Simulation summary

TASK on r2SCAN geometries run on Zn2SnO4 (P4122) with Ce on 6.25% of the Zn sites (1.5×10²¹ cm⁻³), periodic array of neutral dopants, site beside 4 O, at the undoped r2SCAN lattice, site symmetry 2, no spin-orbit coupling (remark: not checked against measurements) finished: total spin moment per impurity = 1.05 μ_B, atom-resolved magnetic moment M(Ce) = 0.96 μ_B, magnetic moment on the nearest neighbors of Ce = -0.03 μ_B
harmonic transition-state theory on optB88-vdW//rev-vdW-DF2 run on reaction Al(CH3CH(CH2)CH3)3* + Ni(tmeda)Cl2* → Al(CH3CH(CH2)CH3)3Cl* + Ni(tmeda)Cl* on Al-terminated Ni2Al3(10-11), tmeda: tetramethylethylenediamine (remark: the same calculation in rev-vdW-DF2 missed its lab check on barriers; the barrier may be far too high, as the path may not begin at the reactant's lowest pose; only an estimate, as no saddle converged) finished: log10 k_fwd (s⁻¹ per site, unit coverages) at 200 °C = 10.4, log10 k_fwd (s⁻¹ per site, unit coverages) at 300 °C = 11.0, log10 k_fwd (s⁻¹ per site, unit coverages) at 400 °C = 11.4, base-10 logarithm of the per-site reverse rate constant in s⁻¹ at 300 °C and unit coverages = 6.9
HSE06 ΔSCF on r2SCAN+rVV10 geometries run on surface-hydroxylated m-ZrO2(-111) (4.5 OH_br/nm²), N atom (bonded to 2 C and Sn, and to Zr of the surface; one of 2 alike) of intact adsorbed Sn(NMe2)4, coverage 0.75 per nm² (remark: its lab check passed, but had no case like this; a bond of the surface opens) finished: N 1s core ionization energy (relative to the vacuum level of the surface with no adsorbate, calibrated using one experimental peak) = 403.02 eV
HSE06 run on zircon-type hafnium silicate, substitutional Mn on the Hf site (Mn(Hf)), net spin 4 μB at charge +1 and 3 μB at charge 0 (remark: the spin is unsure) finished: mass-weighted structural difference ΔQ = (Σ mi ΔR_i²)^½ between charge states +1 and 0 = 2.45 amu^½ Å, largest shift in atomic position between the relaxed +1 and 0 charge states = 0.13 Å
HSE06 run on h-boron nitride, vacancy–O defect pair (V(B)–O(N)), at the measured lattice, charge 0, spin 1, about C2v symmetry, nucleus: B with 3 N at 1.40 to 1.45 Å, 1.4 Å from the atom with the most spin, mean of 2 alike (remark: in a test radical the isotropic part was over 25% off the all-electron value) finished: smallest-magnitude ¹¹B A-tensor principal component = 0.77 MHz, intermediate-magnitude principal value of the ¹¹B hyperfine tensor = -8.16 MHz, ¹¹B principal hyperfine component Azz (largest in magnitude) = -11.7 MHz, core polarisation term of the ¹¹B isotropic HFCC = 0.30 MHz
rev-vdW-DF2//r2SCAN+rVV10 run on clean GaAs(110) surface, etch step (*As)2(*AsH)GaF → the surface without it + GaF(g) (GaF leaving; once the site has reacted with 1 HF), 1.35 nm² cell (remark: not checked against measurements; it's only for a move to another site) finished: reaction energy to the adsorbed products, before desorption = 1.21 eV
HSE06 run on cubic La2O3 (Ia-3), F on O's site (remark: this charge state isn't settled) finished: distance between F and its nearest neighbor La in the -1 charge state = 2.48 Å, off-center displacement of F (charge state -1) = 0.15 Å
HSE06 + one-dimensional multiphonon theory run on tetragonal strontium titanate, substitutional Cr on the Ti site (Cr(Ti)), net spin 2 μB at charge 0 and 3 μB at charge -1 (remark: the carrier changes its orbital on the way; depends on the cell's size; may include a distortion of the host itself; such values missed their lab check badly, and real capture can be far faster) finished: electron capture cross section by direct multiphonon emission at 300 K for the defect in charge state 0 = 2.5e-17 cm², electron capture cross section by direct multiphonon emission at 150 K for the defect in charge state 0 = 1.7e-17 cm², electron capture cross section by direct multiphonon emission at 450 K for the defect in charge state 0 = 4.2e-17 cm², direct multiphonon electron capture coefficient at 300 K for the defect in charge state 0 = 2.9e-10 cm³/s, activation energy of the electron capture cross-section near 300 K, charge state 0 = 0.03 eV
HSE06 run on HfZrO4 (HZO) (No. 7), vacancy–Ta defect pair (V(O)–Ta(Hf)), polar orthorhombic phase, Hf and Zr in alternate (001) planes, charge 0, spin 1/2, on the O site with 2 Hf and 2 Zr at a mean 2.19 Å, about C1 symmetry, nucleus: Hf with 6 O at 2.02 to 2.23 Å, 3.52 Å from the atom with the most spin finished: integrated spin magnetization in the atom's Voronoi volume = 0.010 electrons, atomic d spin population ρd (PAW sphere) = 0.010 electrons
rev-vdW-DF2 on r2SCAN+rVV10 geometries run on isolated Br atom on free-standing graphene containing a 21.8° tilt GB composed of five- and seven-membered rings, where it lands (remark: the spin state depends on the k-mesh) finished: total magnetic moment = 0.90 μ_B
RPBE//r2SCAN+rVV10 run on InN(0001) with adsorbed H, reaction AlCH3(g) + H* → AlH(CH3)* (insertion in a surface bond) at a surface In atom, H on three top atoms in four, 1.30 nm² cell (remark: not checked against measurements; a carrier lies partly on the slab's underside) finished: adsorption energy prior to reaction, negative for binding = -1.52 eV, reaction energy ΔE, separated reactants → product = -1.74 eV
HSE06 on r2SCAN geometries run on amorphous In-Ga-O with In:Ga = 3:1, O atom (bonded to 3 In and 1 Ga; 3.49 Å from the defect) at interstitial H (charge +1; as a hydroxyl; nearest metals In at 2.5 Å, In at 2.7 Å, In at 2.9 Å, In at 3.2 Å and In at 3.3 Å) (remark: such values missed their lab check; a learned potential made the glass) finished: ¹⁷O NMR quadrupolar coupling parameter C_Q = 1.97 MHz
RPBE on rescaled r2SCAN geometries run on ScAl (No. 221), freestanding 0.68-nm-thick (111)-oriented thin film, 7 atomic layers, both faces Al-terminated, 300 K, current along [10-1] (remark: not checked against measurements) finished: G_ball/W (ΔEF = -0.2 eV) = 4.39 G₀/nm, G_ball/W (ΔEF = -0.1 eV) = 2.66 G₀/nm, G_ball/W (ΔEF = +0.1 eV) = 3.25 G₀/nm, G_ball/W (ΔEF = +0.2 eV) = 2.46 G₀/nm
transition-state theory on r2SCAN+rVV10 run on otherwise H-terminated Si(110), reaction CH3* + H* → CH4(g) (recombinative desorption) at two top atoms that face each other across a trough (Si-CH3 and Ge-H), 1.25 nm² cell (remark: this method missed its lab check on barriers) finished: log10 of the rate constant of crossing the barrier in s⁻¹ from the start of the path at 400 °C = -5.8, log10 of the rate constant of crossing the barrier in s⁻¹ from the start of the path at 600 °C = -1.5, log10 of the rate constant of crossing the barrier in s⁻¹ from the start of the path at 800 °C = 1.3, log10 of the rate constant of crossing the barrier in s⁻¹ from the start of the path at 1000 °C = 3.1
harmonic transition-state theory on optB88-vdW//rev-vdW-DF2 run on reaction Rh(acac)(cod)* → Rh(cod)* + acac* on Rh(111) precovered with 10.2 Si per nm², 1.57 nm² cell, acac: acetylacetonate, cod: 1,5-cyclooctadiene (remark: the same calculation in rev-vdW-DF2 missed its lab check on clean surfaces' barriers; only an estimate, as no saddle converged; may be too fast, as any rise to the separated fragments isn't counted) finished: log10 γ at 300 °C, γ = reaction probability per gas-surface collision = 0.0
ωB97M-V/C-PCM//B3LYP-D4 run on the aqueous cleavage of the Ge-O bond of Ge(OH)F2-OSiH3 (a cluster model of SiGe's oxide) by OH⁻, 3 further explicit waters, etchant at 1 mol/L, an alternative to the lowest path found, associative path (remark: this method missed its lab check) finished: ΔG‡ at 25 °C (maximum rise in G from the reactants or any prior minimum) = 57.6 kJ/mol
PBEsol run on amorphous InGaZnO4 with 6.9 OH per nm², band of the antisymmetric W-O stretch of O bonded to Ga and W (mixed with the Ga-O stretch of O bonded to Ga and W; one mode per cell) at the reacting site after the step O-H* + O-WF5* → (O)2WF4* + HF (earlier: WF6 binds at O-H and loses F as HF), 1.2 nm² cell (remark: not checked against measurements; one small patch, and a learned potential made the glass; the product may have lower forms) finished: per-cell infrared absorption intensity for light polarized normal to the surface = 7.8 km/mol
rev-vdW-DF2 run on atomic Cl adsorbed on Si-terminated CoSi2(111) precovered with 5.4 N per nm², 1.12 nm² cell (remark: the surface itself rearranges; the layer rearranges into a lower form than its reference; may include a further rebuilding of the surface; the layer is metastable) finished: d_min(Cl–Si), adsorbate Cl to surface Si = 2.10 Å
harmonic transition-state theory on rev-vdW-DF2 run on reaction Pt(CH2CHCH2)2* → Pt(CH2CHCH2)(CH2CHCH)* + H* on Si-terminated PtSi(011) (axes b < a < c) precovered with 3.8 N(CH3)2 per nm², 1.58 nm² cell (remark: this method missed its lab check on clean surfaces' barriers; may be too fast, as any rise to the separated fragments isn't counted) finished: log10 of the forward rate constant in s⁻¹ at 200 °C = -0.7, log10 of the forward rate constant in s⁻¹ at 300 °C = 1.7, log10 of the forward rate constant in s⁻¹ at 400 °C = 3.3, common logarithm of the reaction probability per surface collision from the gas phase at 300 °C, layer blocking not included = -1.7
HSE06 run on α-alumina, Ge–Cl defect pair (Ge(Al)–Cl(O)), in its lowest form at each charge (remark: not checked against measurements) finished: (0/-) thermodynamic transition level above the valence band edge = 7.01 eV, linear pressure coefficient of ε(0/-1) − E_VBM = 21 meV/GPa, ∂(E_CBM − ε(0/-1))/∂P = 30 meV/GPa
r2SCAN-D4/SMD//B3LYP-D4 run on H3PO4-assisted Si-N hydrolysis step in aqueous etching of SiBN (modeled by the Si(NH2)3-NHBH2 cluster), 3 further explicit waters, etchant at 1 mol/L, associative path (remark: this method missed its lab check; in ωB97M-V/SMD it lies below a neighboring minimum, so is no barrier from that side) finished: Gibbs free energy of TS3 (H transfer) relative to the separated reactants at 25 °C = -74.1 kJ/mol
LAK with a full core hole on r2SCAN geometries run on amorphous In-Ga-Zn oxide (In:Ga:Zn = 1:2:1), mean spectrum of 8 random O atoms, defect-free, quenched sample 7, 1 eV broadening, energy scale calibrated to ZnO's measured peak (remark: not checked against measurements; a learned potential made the glass) finished: peak absorption cross section at the oxygen K edge (1st peak out of 2) = 0.92 Mb, absolute height of the 2nd of 2 peaks in the oxygen K-edge absorption spectrum = 0.88 Mb
LAK on r2SCAN geometries run on Ga2O3 with an amorphous structure, Ga atom (bonded to 5 O; to 6 O without the defect; 2.27 Å from the defect) at interstitial H (charge -1; as a hydroxyl; nearest metals Ga at 2.3 Å, Ga at 2.3 Å, Ga at 2.4 Å, Ga at 2.5 Å and Ga at 2.9 Å) (remark: such values missed their lab check; a learned potential made the glass; metals trap two of the electrons; includes a lasting rearrangement of the glass) finished: ⁷¹Ga quadrupolar coupling constant C_Q = 18.8 MHz
harmonic transition-state theory on r2SCAN+rVV10//rev-vdW-DF2 run on cleavage of CH2C(CH)N* into CH2CCH* and N* on the Al/Cu-terminated (101) surface of θ-phase CuAl2 (remark: the same calculation in rev-vdW-DF2 missed its lab check on barriers; the surface itself rearranges) finished: log10 of the forward rate constant in s⁻¹ at 200 °C = 3.6, log10 of the forward rate constant in s⁻¹ at 300 °C = 5.5, log10 of the forward rate constant in s⁻¹ at 400 °C = 6.8, base-10 logarithm of the per-site reverse rate constant in s⁻¹ at 300 °C and unit coverages = 4.7